Computed values

r2SCAN meta-GGA gives Ca3GaN3 [Cm] a heat of formation of -0.91 eV/atom. r2SCAN meta-GGA gives Li4Au2InSn [R3m] a heat of formation of -0.54 eV/atom. HSE06 hybrid DFT predicts that spinel ZnSc2S4 has a heat of formation of -1.81 eV/atom. r2SCAN meta-GGA predicts that Sr2Hg2U3O12 [P-3m1] has a heat of formation of -2.90 eV/atom. r²SCAN+U gives Li2MoF6 [P21/c] a heat of formation of -2.98 eV/atom. r2SCAN meta-GGA predicts that KNi3HgS2 [R-3m] has a heat of formation of -0.52 eV/atom. r2SCAN meta-GGA predicts that CuInSn2P4 [I-4] has a heat of formation of -0.19 eV/atom. r2SCAN meta-GGA gives Na3Y2SbO4 [P-3m1] a heat of formation of -2.48 eV/atom. In the lab, NaI·2H2O (P-1) shows a formation enthalpy of -883.2 kJ/mol for NaI(H2O)2 (298 K). r²SCAN+rVV10 predicts that NaI·2H2O [P-1] has a heat of formation of -1.18 eV/atom. r2SCAN meta-GGA predicts that Sc3Sb [Pm-3m] has a heat of formation of -0.57 eV/atom. In experiments on RbBH4 (Fm-3m), the formation enthalpy is -246 kJ/mol (298 K). r2SCAN meta-GGA predicts that RbBH4 [Pnma] has a heat of formation of -0.45 eV/atom. r2SCAN meta-GGA predicts that SrBi [Cmcm] has a heat of formation of -0.86 eV/atom. Measurements on Li2O2 (P63/mmc) find a formation enthalpy of -151.9 kcal/mol (298 K). r2SCAN meta-GGA gives Li2O2 [P-1] a heat of formation of -1.50 eV/atom. r2SCAN meta-GGA predicts that GdIrH2 [Cmcm] has a heat of formation of -0.72 eV/atom. r2SCAN meta-GGA predicts that BiB3O6 [R3] has a heat of formation of -2.26 eV/atom. r2SCAN meta-GGA gives ThOs3Si2 [P6/mmm] a heat of formation of -0.54 eV/atom.